We ran DFT (PBEsol) on a Hf-on-Ti substitution in WTiZr3Si3 (P-6c2) (substitution level 1/4) and found that its substitution energy E_sub is 0.3 eV.
We ran DFT (PBEsol) on CuSbSe (100) (Pmn21) (d_slab = 3.8 Å) and found that its electron affinity is 4.2 eV.
We ran DFT (PBEsol) on ScMg12 (I4/mmm) and found that its compression modulus is 39 GPa.
When W7Ti (Im-3m) is calculated with DFT (PBEsol), the density of states within about 0.4 eV of the Fermi energy is 0.441 states/eV per atom.
We ran r²SCAN+rVV10 on a K-on-Rb substitution in NbRbOBr4 (C2) (substitution level 1/4) and found that its substitution energy E_sub is 0.1 eV.
We ran PET-MAD-S 1.6 (machine-learned potential) on AlIn2La6 (P-62m) and found that its GH is 15.06 GPa, its polycrystalline Young's modulus (Hill) is 40.48 GPa, its C11 is 63.77 GPa, its C12 is 39.63 GPa, its C13 is 32.34 GPa and its C33 is 55.28 GPa.
We ran hybrid DFT (HSE06) on Zn3PdRh2 (110) (P4/mmm) (d_slab = 8.4 Å) and found that its calculated E_gap is 0.0 eV.
We ran PET-OMat-S (machine-learned potential) on an As-on-Al substitution in AlMn (Pm-3m) (substitution level 1/16) and found that its substitution energy E_sub is 0.7 eV.